{"formula": "a-InGaZnO4 at a low density of 5.53 g/cm³", "case": "H atom (of a hydroxyl; nearest O at 1.033 and 1.51 Å; its O has Ga at 1.86 Å (which has 4 O), Ga at 1.90 Å (4 O)) at interstitial H (charge +1; as a hydroxyl; nearest metals Ga at 2.3 Å, Ga at 2.3 Å, Zn at 2.5 Å, In at 2.9 Å and In at 3.0 Å)", "xc": "r²SCAN", "remark": "such values missed their lab check, which had only other elements; a learned potential made the glass; includes a lasting rearrangement of the glass", "NQCC C_Q for ²H [MHz]": 0.126, "electric field gradient asymmetry parameter": 0.28}